DFT results

Ni3Ta2S8 in Pbam, missing sulfur atom, site multiplicity 4, Wyckoff letter h, frac. coords 0.08 0.36 0.5; r2SCAN with HSE06 band edges (remark: further charges may be stable); unpaired electrons (charge +1): 1